First-principles data

With r2SCAN, we obtain for a Na atom occupying a Hf lattice site in m-hafnium oxide (charge -3, atom: Hf with 7 O at 1.97 to 2.32 Å, 3.2 Å from the defect) a QTAIM atomic charge of Hf in the ground state of 2.63 e and a Δq_Bader(Hf) relative to the pristine bulk of -0.03 e.